Simulation summary

compound; symmetry; case; functional; remark; VBM depth below vacuum [eV]; measured
corundum-type In2O3; R-3c; (0001) surface, 9.8 Å film; revPBE; -; 6.56; In2O3 (Ia-3): ionisation energy 8.15 eV
AsGe5P5Si; -; atomically thin sheet; PBE+D3(BJ); doubtful; 5.79; -
(110) tin disulfide surface; I-42d; 9.7 Å slab; r2SCAN; -; 6.78; SnS2 (P-3m1): ionisation energy 6.44 eV (single crystal, 300 K, slight surface contamination, possible band bending, XPS)
(100) ordered Zr0.5Ti0.5O2 surface; C2/m; 15.2 Å slab; PBEsol; -; 6.04; -